Q: What does PBEsol give for diffusion of the pair of substitutional Ta and a vacancy on Si sites along the coincidence interface of tetragonal MoSi2(110) with Ti-terminated TiN(111) (matched at 4:9 surface cells, rotated by 0.1°, TiN strained by 0.9% and 0.6%) (remark: the same calculation in r2SCAN missed its lab check; an idealized interface; may be too low, as the bulk's cell is small)?
A: The migration barrier in the easiest direction minus the bulk's, plus the segregation energy is -0.41 eV.